According to r2SCAN+U, monoclinic ZnPu2F8 [C2/m, #12] has a formation energy of -3.7 eV/atom. At the r2SCAN with spin–orbit coupling level, triclinic C24H18N10O10 [P-1, #2] shows a r2SCAN gap with the coupling of 1.93 eV. According to r²SCAN, BaMgAsF [P4/nmm] has a hole mass (in the ab plane) of 0.53 m_e. At the r²SCAN level, monoclinic ZrTi2Pd4P4 [Pm, #6] shows a mean Bader charge (Zr) of 1.77 e, a mean Bader charge (Ti) of 1.52 e, a mean Bader charge (Pd) of -0.36 e and a mean Bader charge (P) of -0.84 e. At the r²SCAN level, Eu3B2S6 [C2/c] shows a field gradient Vzz (B) of 2.35 ×10²¹ V/m², a field gradient's asymmetry (B) of 0.04, a quadrupole coupling size (B) of 2.31 MHz and a highest NQR line (B) of 1.15 MHz. According to r2SCAN+U, Ca2CoRhO6 [P-1] has a largest spin moment within a sphere of 2.90 μB. According to r2SCAN+rVV10, triclinic PdNF [P-1, #2] has an interband ε2 (3 eV) of 5.9 and an interband ε2 (5 eV) of 4.0. At the r²SCAN level, RhSnSb [P21/c] shows a colour CIELAB (L*) of 76, a colour CIELAB (a*) of 0.00, a colour CIELAB (b*) of -4 and a colour CIELAB (C*) of 4. At the r2SCAN+U level, orthorhombic Eu3FeO6 [Cmc21, #36] shows a mean Bader charge (Eu) of 2.07 e, a mean Bader charge (Fe) of 1.72 e and a mean Bader charge (O) of -1.32 e. According to r²SCAN, tetragonal LaMn2Si2B [P4/mmm, #123] has a magnetisation of 0.67 T and a spin polarisation at Fermi level of -4 %. According to r2SCAN+rVV10, In2SiF8 [C2/m] has an energy above hull of 82 meV/atom, a cohesive energy of 4.42 eV/atom and a density of 4.30 g/cm³. According to r²SCAN, rhombohedral Y2MoRu3 [R-3m, #166] has a formation energy of -0.3 eV/atom.